First-principles data

| formula | space group | functional | reflectivity for light of wavelength 450 nm [%] | reflectivity for light of wavelength 550 nm [%] | reflectivity for light of wavelength 633 nm [%] | reflectivity for light of wavelength 650 nm [%] |
|---|---|---|---|---|---|---|
| Ta2Ni2Ga | No. 65 | r2SCAN meta-GGA | 51 | 53 | 56 | 55 |
| Ba2ScHfSe6 | No. 225 | r2SCAN+rVV10 | 32 | 28 | 28 | 27 |
| LaPdGa3 | No. 107 | r2SCAN meta-GGA | 50 | 58 | 59 | 60 |
| Sc4Ir3Pt | No. 123 | r2SCAN meta-GGA | 30 | 51 | 65 | 67 |
| CaCoIrB2 | No. 119 | r2SCAN meta-GGA | 29 | 39 | 42 | 42 |
| Sc3RuGa3 | C2/m | r2SCAN meta-GGA | 46 | 51 | 54 | 54 |
| PdAu6 | No. 123 | r2SCAN meta-GGA | 51 | 53 | 58 | 59 |
| La2Mg | No. 139 | r2SCAN meta-GGA | 61 | 66 | 64 | 63 |
| Rh2PtZn | No. 8 | r2SCAN meta-GGA | 65 | 68 | 71 | 70 |
| Pd2CuSi4 | R-3m | r2SCAN meta-GGA | 53 | 54 | 55 | 56 |
| ZnInSn2 | No. 123 | r2SCAN meta-GGA | 89 | 88 | 87 | 88 |
| La2Ir3AlSi4 | No. 115 | r2SCAN meta-GGA | 40 | 45 | 49 | 51 |
| TiRuAs | No. 62 | r2SCAN meta-GGA | 53 | 54 | 53 | 54 |
| YMgB4 | No. 55 | r2SCAN meta-GGA | 34 | 37 | 41 | 42 |
| TiTa4Mo | No. 12 | r2SCAN meta-GGA | 47 | 46 | 53 | 55 |
| MoCr4Al | No. 216 | r2SCAN meta-GGA | 63 | 63 | 61 | 63 |